A (110) slab of tetragonal Ca2Mg3Y intermetallic (P4/mmm) (8.1 Å thick film) was studied in PET-OMat-S (machine-learned potential), where its surface energy equals 0.61 J/m2. Measurements on Sc2Si2O7 (C2/m) find a refractive index of 1.785 (at 589 nm, middle principal value). Within r2SCAN meta-GGA, pyrochlore scandium disilicate (Fd-3m) is found to have an onset of strong absorption (10 per μm) of 5.234 eV, a reflectance at 589 nm of 11.89 %, a refractive index at 589 nm of 2.053, an extinction coefficient at 589 nm of 0.000 and a refractive index at 193 nm of 2.374.